Calculated properties

At the SevenNet-l3i5 (machine-learned potential) level, WCoGe (P63mc) shows a volume of 13.7 Å³/atom.